Computed values

Calculations on PdNi₃ [Cmmm] (+1% uniaxial strain parallel to [001]) with DFT (PBE) yield a distance from nickel to the furthest atom in its first coordination sphere of 2.646 Å and a mean transverse normal strain of -0.323 %.

Calculations on δ-TiH2 [Fm-3m] with DFT (PBEsol) (remark: doubtful: the cell is unstable against strain in DFT) yield a stiffness matrix element C11 of 127.4 GPa, a stiffness matrix element C12 of 163.4 GPa and a stiffness matrix element C44 of -14.99 GPa.

Calculations on Hf2ZrTaSe8 [P2/m] with r2SCAN+D3(BJ) yield a ΔH_f of -1.38 eV/atom.

Calculations on BAl5As6 [Pmm2] with GFN1-xTB (tight binding) yield a bulk modulus of 76 GPa.

Calculations on Zr₂NbN₃ [P3̄m1] with optB88-vdW yield a density of states within about 0.2 eV of the Fermi energy of 0.362 states/eV per atom.

With DFT (PBEsol), we obtain for iron(III) tantalate [F222] (-1.6% uniaxial strain parallel to [100]) a mean atomic volume of 12.2 Å^3/atom.

With PW91, we obtain for Mg₂ScNbO₆ [P4/mmm] a ΔH_f of -2.46 eV/atom.

With r2SCAN meta-GGA, we obtain for SnGeSi₂O₈ [P1] (-3% (001) biaxial strain) an energy difference ΔE with respect to the unstrained lattice of 5.960 meV/atom and an average of the two in-plane principal stresses (tension taken as positive) of -1.673 GPa.